Computed values

crystal; space group; case; theory; remark; net reaction energy per atom removed [eV]
HfF4(100); -; reaction Hf* + 4 F* + 4 HCOOH(g) → Hf vacancy + Hf(HCOO)4(g) + 4 HF(g) at a top Hf atom (originally bonded to 6 F), 1.52 nm² cell; r2SCAN+rVV10; this method missed its lab check on which materials etch; 4.24
a-AlF3; -; reaction Al* + 3 F* + 2 C2H6(g) → Al vacancy + AlF(C2H5)2(g) + 2 HF(g) at a top Al atom (originally bonded to 5 F), surface unit cell of 1.39 nm²; RPBE//r2SCAN+rVV10; "r2SCAN+rVV10 missed its lab check on which materials etch; one site of one small amorphous model"; 6.22
a-ZrF4; -; reaction Zr* + 4 F* + 3 Al(CH3)3(g) → Zr vacancy + ZrF(CH3)3(g) + 3 AlF(CH3)2(g) at a top Zr atom (originally bonded to 6 F), surface unit cell of 1.39 nm²; rev-vdW-DF2//r2SCAN+rVV10; "r2SCAN+rVV10 missed its lab check on which materials etch; one site of one small amorphous model"; 3.37
bulk CoCl2 crystal; R-3m; etch reaction CoCl2(s) + 2 CH3CN(g) → CoCl2(CH3CN)2(g); ωB97M-V//r2SCAN+rVV10; only r2SCAN+rVV10 has a lab check's verdict; 0.78
fluorinated α-Al2O3(0001), with 15.3 F per nm²; -; reaction Al* + 3 F* + 2 HCl(g) → Al vacancy + AlFCl2(g) + 2 HF(g) at a top Al atom (originally bonded to 3 O and 3 F), 1.37 nm² cell; HSE06-D3(BJ)//r2SCAN+rVV10; r2SCAN+rVV10 missed its lab check on which materials etch; 4.91
bulk Y2O3 crystal; Ia-3; etch reaction 1/2 Y2O3(s) + 3 HCl(g) + pyridine(g) → YCl3(py)(g) + 1.5 H2O(g) (py = pyridine); ωB97M-V//r2SCAN+rVV10; only r2SCAN+rVV10 has a lab check's verdict; -0.35
(111) surface of CdF2; -; reaction Cd* + 2 F* + CH4(g) → Cd vacancy + CdF(CH3)(g) + HF(g) at a top Cd atom (originally bonded to 7 F), surface unit cell of 1.50 nm²; r2SCAN+rVV10; this method missed its lab check on which materials etch; 5.25
bulk LiF crystal; Fm-3m; etch reaction LiF(s) + Hhfac(g) → Li(hfac)(g) + HF(g); ωB97M-V//r2SCAN+rVV10; only r2SCAN+rVV10 has a lab check's verdict; 1.82
BaF2(111); -; reaction Ba* + 2 F* + Sn(acac)2(g) → Ba vacancy + BaF(acac)(g) + SnF(acac)(g) at a top Ba atom (originally bonded to 7 F), 1.48 nm² cell; HSE06-D3(BJ)//r2SCAN+rVV10; r2SCAN+rVV10 missed its lab check on which materials etch; 5.33
bulk ScF3; Pm-3m; etch reaction ScF3(s) + CH3OH(g) → ScF2(OCH3)(g) + HF(g); rev-vdW-DF2//r2SCAN+rVV10; only r2SCAN+rVV10 has a lab check's verdict; 3.73
(01-12) surface of InF3; -; reaction In* + 3 F* + 2 HCl(g) → In vacancy + InFCl2(g) + 2 HF(g) at a top In atom (originally bonded to 6 F), surface unit cell of 1.17 nm²; ωB97M-V//r2SCAN+rVV10; r2SCAN+rVV10 missed its lab check on which materials etch; 3.58
fluorinated m-ZrO2(-111), F areal density 18.0 × 10¹⁴ cm⁻²; -; reaction Zr* + 4 F* + 2 HCl(g) → Zr vacancy + ZrF2Cl2(g) + 2 HF(g) at a top Zr atom (originally bonded to already come out onto the surface, 6.4 Å from its site, and has 6 F), rebuilt surface structure, A_cell = 1.33 nm²; RPBE//r2SCAN+rVV10; "r2SCAN+rVV10 missed its lab check on which materials etch; the surface has many rebuilt forms, and lower ones may exist; the surface is metastable, as it has a lower form"; 1.38
(0001) surface of LaF3; -; reaction La* + 3 F* + en(g) → La vacancy + LaF3(en)(g) (en = ethylenediamine) at a top La atom (originally bonded to 9 F), surface unit cell of 1.33 nm²; HSE06-D3(BJ)//r2SCAN+rVV10; not checked against measurements; 4.29
(10-14) surface of MgCl2; -; reaction Mg* + 2 Cl* + 2 NMe3(g) → Mg vacancy + MgCl2(NMe3)2(g) at a top Mg atom (originally bonded to 5 Cl), surface unit cell of 1.56 nm²; ωB97M-V//r2SCAN+rVV10; not checked against measurements; 0.72
amorphous HfO2 with 6.7 F/nm²; -; reaction Hf* + 4 F* + SiBr4(g) → Hf vacancy + HfF3Br(g) + SiFBr3(g) at a top Hf atom (originally bonded to 5 F and 1 O), surface unit cell of 1.19 nm²; r2SCAN+rVV10; "this method missed its lab check on which materials etch; one patch of a glass that a learned potential made; the surface is metastable, as it has a lower form"; 3.94
GaF3(01-12) at its fivefold site; -; reaction Ga* + 3 F* + 2 SiI4(g) → Ga vacancy + GaFI2(g) + 2 SiFI3(g) at a top Ga atom (originally bonded to 5 F), 2.01 nm² cell; rev-vdW-DF2//r2SCAN+rVV10; r2SCAN+rVV10 missed its lab check on which materials etch; 1.54
bulk HfF4 crystal; C2/c; etch reaction HfF4(s) + C2H6(g) → HfF3(C2H5)(g) + HF(g); HSE06-D3(BJ)//r2SCAN+rVV10; only r2SCAN+rVV10 has a lab check's verdict; 4.61
NiCl2(10-14); -; reaction Ni* + 2 Cl* + Hhfac(g) → Ni vacancy + NiCl(hfac)(g) + HCl(g) at a top Ni atom (originally bonded to 5 Cl), 1.44 nm² cell; ωB97M-V//r2SCAN+rVV10; r2SCAN+rVV10 missed its lab check on which materials etch; 3.19
fluorinated bixbyite In2O3(111) with 3.4 F/nm²; -; reaction In* + 3 F* + 3 HBr(g) → In vacancy + InBr3(g) + 3 HF(g) at a top In atom (originally bonded to 3 O and 3 F), surface unit cell of 1.78 nm²; HSE06-D3(BJ)//r2SCAN+rVV10; r2SCAN+rVV10 missed its lab check on which materials etch; 3.36
(110) surface of MgF2; -; reaction Mg* + 2 F* + 2 SiCl4(g) → Mg vacancy + MgCl2(g) + 2 SiFCl3(g) at a top Mg atom (originally bonded to 5 F), surface unit cell of 1.58 nm²; rev-vdW-DF2//r2SCAN+rVV10; r2SCAN+rVV10 missed its lab check on which materials etch; 4.19
Cu(s); Fm-3m; etch reaction Cu(s) + 2 CH3COOH(g) → Cu(CH3COO)2(g) + H2(g); RPBE//r2SCAN+rVV10; only r2SCAN+rVV10 has a lab check's verdict; 1.46
bulk MgO; Fm-3m; etch reaction MgO(s) + 2 Htfac(g) → Mg(tfac)2(g) + H2O(g) (tfac = trifluoroacetylacetonate); HSE06-D3(BJ)//r2SCAN+rVV10; only r2SCAN+rVV10 has a lab check's verdict; 0.43